Calculated properties

According to MGGAC, Ge replacing Sn (GeSn) (next to 4 Sn) in ordered Si₀.₅Sn₀.₅ (space group I-4m2, #119) (with 10% germanium) has an electronic DOS in a window of about ±0.4 eV centered on the Fermi energy of 0.018 states/eV per atom.

According to DFT-r2SCAN, SrCuPtGe2 (space group I-4m2) has a lattice parameter a of 4.318 Å and a c of 10.34 Å.

At the TM level, ordered CdS₀.₂Se₀.₂Te₀.₆ (010) (space group Cm, #8) (d_slab = 6.7 Å) (remark: doubtful: it includes the strain energy of another functional's geometry) shows a surface energy σ of 0.34 J/m².

According to TASK, Cs4Fe4TeI15 (space group P1) (remark: not the ground state) has a highest spin magnetic moment among all atomic sites of 3.854 μB.

At the DFT-r2SCAN level, the (100) surface of Sc2InGa2N5 (space group C2/m) (10.4 Å film) shows an average nearest-neighbor distance of 2.081 Å, a distance between the top and bottom atomic planes of the slab of 9.688 Å and a minimum distance between any two atoms of 1.917 Å.

At the WC level, Si replacing N (SiN) (site 3 of 4) in GaSc₅N₆ (space group P4/mmm, #123) (with 8.33% silicon) shows a calculated energy of the lowest unoccupied state relative to the highest occupied state of 0.000 eV.

According to DFT-PBEsol, Ti substituting for Fe in Heusler FeCo2Ge (space group Fm-3m) (1 in 8) has a substitutional energy of -1.20 eV.

At the DFT-r2SCAN level, Cd replacing Nb (CdNb) (site 3 of 3) in Nb₇BaO₉ (space group P4/mmm, #123) (with 14.3% cadmium) shows a lattice parameter a of 4.203 Å, a c of 12.67 Å, an average bond length at the dopant site (4 nearest neighbors) of 2.224 Å and a change in cell volume per atom of 1.955 %.